First-principles data

Task: estimate the HSE06 + spin-orbit coupling result for holes in Na3As (space group P63/mmc).
Answer: Seebeck coefficient at 600 K (doping 1e+18 per cm³) 668 μV/K, Seebeck coefficient at 600 K (doping 1e+19 per cm³) 496 μV/K, Seebeck coefficient at 600 K (doping 1e+20 per cm³) 308 μV/K and Seebeck coefficient at 600 K (doping 1e+21 per cm³) 147 μV/K

Task: estimate the r²SCAN result for Mo2O9Zn3 (space group P21/m).
Answer: vibrational free energy (50 K) 66 meV/atom, vibrational free energy (100 K) 63 meV/atom, vibrational free energy (200 K) 51 meV/atom, vibrational free energy (298 K) 31 meV/atom, vibrational free energy (600 K) -68 meV/atom and vibrational free energy (1000 K) -253 meV/atom

Task: estimate the r²SCAN result for Ba2Bi2O13Si4 (space group C2/c) (at 300 K).
Answer: lattice thermal conductivity within one 100 nm grain (a) 1.1 W/(m K), lattice thermal conductivity within one 100 nm grain (b) 1.4 W/(m K) and lattice thermal conductivity within one 100 nm grain (c) 1.6 W/(m K)

Q: What does HSE06 + spin-orbit coupling give for p-type transport in triclinic CaO5Si2?
A: The Seebeck coefficient at 900 K (doping 1e+18 per cm³) is 772 μV/K, the Seebeck coefficient at 900 K (doping 1e+19 per cm³) is 574 μV/K, the Seebeck coefficient at 900 K (doping 1e+20 per cm³) is 375 μV/K and the Seebeck coefficient at 900 K (doping 1e+21 per cm³) is 178 μV/K.

Q: What does r²SCAN give for SiP2O7 (silicon pyrophosphate) (space group P21/c) (at 300 K)?
A: The median free path (heat carriers) is 73 nm, the median speed (heat carriers) is 5.2 km/s and the median lifetime (heat carriers) is 12 ps.

Task: estimate the r²SCAN result for huntite-type yttrium gallium borate (space group R32).
Answer: rms displacement at 298 K (O, c) 0.095 Å and rms displacement at 298 K (O, perpendicular to c) 0.077 Å

Q: What does r²SCAN + spin-orbit coupling give for n-type conduction in GeK2Se3 (space group P-1)?
A: The highest power factor over relaxation time (300 K) is 7.5 ×10¹⁰ W/(m K² s), the highest power factor over relaxation time (600 K) is 14 ×10¹⁰ W/(m K² s) and the highest power factor over relaxation time (900 K) is 16 ×10¹⁰ W/(m K² s).

Task: estimate the r²SCAN + spin-orbit coupling result for p-type transport in K2Sn(OH)6 (potassium stannate trihydrate) (space group R-3) (remark: The holes are so heavy that they may hop rather than move in bands, which the calculation assumes).
Answer: Seebeck coefficient at 600 K (doping 1e+18 per cm³) 846 μV/K, Seebeck coefficient at 600 K (doping 1e+19 per cm³) 648 μV/K, Seebeck coefficient at 600 K (doping 1e+20 per cm³) 450 μV/K and Seebeck coefficient at 600 K (doping 1e+21 per cm³) 251 μV/K